{"formula": "an extra Cu atom in amorphous Si2N2O", "case": "Fermi level at mid-gap", "xc": "PBEsol on r2SCAN geometries", "remark": "not checked against measurements; a learned potential made the glass; the guest binds to a flaw of the glass in some cells", "most stable charge state [e]": 1}